Task: estimate the BEEF-vdW on rev-vdW-DF2 geometries result for an ordered monolayer of the phosphonic acid C10H6F17O3P (R-PO(OH)2 → RPO3H* + H*, R = 1H,1H,2H,2H-perfluorodecyl, H* on a surface anion) on bare (101)-oriented anatase TiO2 substrate (2.07 molecules/nm², 2 per cell) (remark: this kind of calculation missed its lab check; such changes were mostly too negative).
Answer: work function change upon coating (vacuum level shift, no band bending) 0.08 eV